InY2Al4N7 (R3m) was studied in rSCAN (remark: doubtful: it includes the strain energy of another functional's geometry), where its ΔEf equals -1.26 eV/atom. Experiment gives SrI2 (Pbca) a formation enthalpy of -558.1 kJ/mol (298 K). strontium iodide (P6_3/mmc) was studied in SevenNet-l3i5 (machine-learned potential), where its ΔEf equals -1.62 eV/atom. Ag2CdPbO4 (P2/m) was studied in DFT-r2SCAN, where its ΔEf equals -0.73 eV/atom. Within rSCAN, In3Al3P2As4 (P3m1) (remark: doubtful: it includes the strain energy of another functional's geometry) is found to have a ΔEf of -0.50 eV/atom.